Computed values

Task: estimate the r2SCAN result for an In atom (bonded to 5 O; to 6 O without the defect; 2.17 Å from the defect) at an O vacancy (charge +2; the missing O was bonded to 2 In and 1 Zn; nearest metals In at 2.2 Å, Zn at 2.5 Å, Ga at 2.9 Å, In at 3.4 Å and Zn at 3.5 Å) in a-InGaZnO4 obtained at a quenching rate of 3 K ps⁻¹ (remark: not checked against measurements; a learned potential made the glass; without the cell's charged background, about 0.2 eV higher per unit of positive charge; with the core hole its sign may differ).
Answer: initial-state In 1s binding-energy shift (relative to its element's mean in the defect-free film) 0.85 eV and initial-state In 1s binding-energy shift (relative to the same atom without the defect) 0.75 eV